First-principles data

Crystal; Space group; Theory; Result
Hf2SnB2; R-3m, no. 166; r²SCAN; "density 11.24 g/cm3; E_coh 6.40 eV per atom; electronic DOS g(E_F) 0.32 per eV per atom"
Mg3ONBr; R3m; r2SCAN+rVV10; "density 3.61 g/cm3; formation energy ΔE_cp relative to the most competing phases 108 meV/atom; E_coh 4.16 eV per atom"